Computed values

| Compound | Symmetry | Method | Remark | Result |
|---|---|---|---|---|
| triclinic Hg2WO5 | P1 | r2SCAN | - | magnetic moment 0.00 μB per atom |
| orthorhombic DyWN3 | Pna21 | r2SCAN | - | density 10.75 g/cm³; energy above competing phases 7 meV/atom |
| monoclinic Sr7Pb2Be6Ti8O31 | P2 | r2SCAN | - | bulk modulus 154 GPa |
| WMoTe2S2 | Pmc21 | HSE06 | - | computed least direct gap 1.66 eV |
| orthorhombic Ca3LaGe4 | Pmm2 | r2SCAN | - | magnetic moment 0.05 μB per atom |
| rhombohedral Co3RhSn3Ge3Te6 | R3 | HSE06 | - | computed least direct gap 0.86 eV |
| monoclinic LiMgGeSi2N5 | P21 | r2SCAN | - | hydrostatic piezoelectric coefficient 1.2 pC/N; least principal strain coefficient in a field along the polar axis -2.0 pC/N; largest piezoelectric shear coefficient 5.8 pC/N; largest coupling of a shear thickness vibration 4.6 % |
| tetragonal Cu2AuGa8 | P4/mmm | r2SCAN | - | bulk modulus 83 GPa |
| CoFe3IrS13 | P21 | r2SCAN | - | electronic permittivity by r2SCAN 13.48 |
| orthorhombic AgSi2P3 (311) surface | Cmc21 | r2SCAN | may be polar | surface energy 0.62 J/m² |
| trigonal HgZrHSCl | P3m1 | r²SCAN+rVV10 | - | density 6.02 g/cm³; energy above competing phases 38 meV/atom; cohesive energy 3.92 eV/atom |
| Ti10O13N3 | Cmcm | r2SCAN | - | shear modulus 84 GPa; Young's modulus 220 GPa |